First-principles data

We ran r2SCAN+rVV10 on the reaction Hf(MeCp)2Me(OMe) → C14H19HfO* + H* (by C-H scission; Hf(MeCp)2Me(OMe) = methoxo(methyl)bis(methylcyclopentadienyl)hafnium) at a full inhibitor layer of ethanol (bound by EtOH → C2H5O* + ½ H2; 5.7 per nm²), less one molecule per cell, on bare Ru(0001) (1.57 nm² cell) (remark: an unconfirmed saddle; the inhibitors move aside, over an unknown barrier) and found that its reacting C-H distance at the transition state is 1.61 Å, its reacting H-Ru distance at the transition state is 1.70 Å and its reacting C-Ru distance at the transition state is 2.34 Å.
We ran r2SCAN+rVV10 on the reaction Hf(NMe2)4 → C8H23HfN4* + H* (by C-H scission; Hf(NMe2)4 = tetrakis(dimethylamido)hafnium) at a full inhibitor layer of 1,2,4-triazole (bound by triazole → C2H3N3*; 2.7 per nm²) on clean (110) surface of tungsten (cell footprint 1.48 nm²) and found that its reacting C-H distance at the transition state is 1.66 Å, its reacting H-W distance at the transition state is 2.96 Å and its reacting C-W distance at the transition state is 3.12 Å.